Calculated properties

crystal & space group & method & remark & formation energy [eV/atom] \\
\hline
CrSe2O6 & P21/c & DFT (PBE) & - & -1.1 \\
Sc3CoBC3 & Cm & DFT (PBE) & - & -0.5 \\
TaMoIrCo$_5$ & Amm2 & DFT (LDA) & doubtful: it includes the strain energy of another functional's geometry & -0.2 \\
InAl$_3$Sb$_2$As$_2$ & Amm2 & MACE-MPA-0 (machine-learned potential) & - & -0.2 \\
AuAlSSe & R3m & PBE+D3(BJ) & - & -0.4 \\
In2GaAlO6 & Cm & DFT (PBE) & - & -1.9 \\
NbReSi & P$\bar{6}$2m & WC & - & -0.5 \\
WP & P6$_3$mc & DFT (PBE) & doubtful: it includes the strain energy of another functional's geometry & 0.1 \\